Calculated properties

Q: What does SevenNet-l3i5 (machine-learned potential) give for Rb2NaCrI6 in P-3m1?
A: The isotropic shear modulus μ (Hill approximation) is 2.94 GPa, the VRH Young's modulus is 7.54 GPa, the elastic stiffness coefficient c11 is 12.93 GPa, the elastic stiffness coefficient c12 is 4.56 GPa, the elastic stiffness coefficient c13 is 1.44 GPa and the elastic stiffness coefficient c33 is 12.19 GPa.

Task: estimate the DFT (PBEsol) result for Na4AgCl5 in No. 71.
Answer: isotropic shear modulus μ (Hill approximation) 13.72 GPa, VRH Young's modulus 35.72 GPa, ν (Hill average) 0.302, polycrystalline longitudinal sound velocity 4.080 km s⁻¹ and aggregate shear-wave velocity V_S 2.173 km s⁻¹

Q: What does MEAM (force field) give for Fe3CoMn2 in No. 65?
A: The isotropic shear modulus μ (Hill approximation) is 42.77 GPa, the VRH Young's modulus is 118.6 GPa, the ν (Hill average) is 0.386, the polycrystalline longitudinal sound velocity is 5.407 km s⁻¹, the aggregate shear-wave velocity V_S is 2.328 km s⁻¹ and the elastic-constant Debye temperature T_D is 344.0 K.

Q: What does PET-OMat-S (machine-learned potential) give for Gd2Ni8SnGe in Immm?
A: The isotropic shear modulus μ (Hill approximation) is 56.71 GPa, the VRH Young's modulus is 148.6 GPa, the ν (Hill average) is 0.311, the polycrystalline longitudinal sound velocity is 4.764 km s⁻¹, the aggregate shear-wave velocity V_S is 2.497 km s⁻¹ and the elastic-constant Debye temperature T_D is 338.4 K.